formula	space group	case	method	result
Ti5Mg (11-20) surface	P-6m2, no. 187	8.8 Å thin film	r2SCAN	mean distance to the nearest neighbour 2.775 Å; distance between the film's outermost nuclei 8.018 Å; shortest distance between two atoms 2.690 Å
Mg2Pd	I4/mcm	(100) surface, 9.5 Å film	r2SCAN	mean distance to the nearest neighbour 2.661 Å; distance between the film's outermost nuclei 8.250 Å; shortest distance between two atoms 2.640 Å
Zr5HfN5 (100) surface	C2/m, no. 12	14.5 Å thin film	r2SCAN	mean distance to the nearest neighbour 2.211 Å; distance between the film's outermost nuclei 13.01 Å; shortest distance between two atoms 2.120 Å
Zn2AuLa3	-	(110)-oriented film, t ≈ 8 Å, outermost Au atoms replaced with Hg	PBEsol	mean distance to the nearest neighbour 3.137 Å; height between the outermost atoms 5.502 Å; distance from a replaced site to the nearest atom of the rest of the film 3.245 Å
SrCaNiZn	R3m	(11-20) surface, 4.2 Å film	r2SCAN	mean distance to the nearest neighbour 2.566 Å; distance between the film's outermost nuclei 2.913 Å; shortest distance between two atoms 2.329 Å
NiIr4Ru4 (001) surface	I4/mmm, no. 139	7.5 Å thin film	r2SCAN	mean distance to the nearest neighbour 2.557 Å; distance between the film's outermost nuclei 5.533 Å; shortest distance between two atoms 2.525 Å
Au2La (110) surface	Imma, no. 74	7.8 Å thin film	r2SCAN	mean distance to the nearest neighbour 2.874 Å; distance between the film's outermost nuclei 6.960 Å; shortest distance between two atoms 2.761 Å
IrV2Ti (110) surface	Ama2, no. 40	5.9 Å thin film	r2SCAN	mean distance to the nearest neighbour 2.460 Å; distance between the film's outermost nuclei 4.985 Å; shortest distance between two atoms 2.359 Å